First-principles data

With rev-vdW-DF2, we obtain for the (010) surface of Mg2Pt3Pd8 (P-1) (11.8 Å film) a DOS within ~0.2 eV of EF of 1.306 states/eV per atom.

With MS-PBEl, we obtain for tetragonal Pd3Ca2 (P4/mbm, tetragonal) (remark: doubtful) a DOS within ~0.2 eV of EF of 0.330 states/eV per atom.